crystal & space group & system & functional & result \\
\hline
ZnInGaSe3Te & P1 & - & r2SCAN & unit cell dimension a 5.870 Å; unit-cell parameter b 5.875 Å; c-axis lattice parameter 6.905 Å; D_calc 5.248 g/cm3; nearest-neighbor distance averaged over all atoms 2.488 Å; average distance between Se and its 3 nearest neighbours 2.507 Å \\
Au2GeTe3 & Cmc21 & with the lattice vectors of Au2SiTe3 & HSEsol & computed direct band gap 1.260 eV \\
Ca2LaN2 & R-3m & - & HSE06+D3(BJ) & volume 21 Å³ per atom \\
MoAs & Cmcm & - & r2SCAN & D_calc 8.546 g/cm3; nearest-neighbor distance averaged over all atoms 2.550 Å; unit cell dimension a 3.275 Å; unit-cell parameter b 9.203 Å; c-axis lattice parameter 4.407 Å; average of the 9 shortest interatomic distances from the As site 2.821 Å \\